Computed values

gaseous ZrEt by r²SCAN-D4//PBE0-D3(BJ) (remark: a ground state's spin is unsure) => energy of the quartet relative to the doublet -13.9 kJ/mol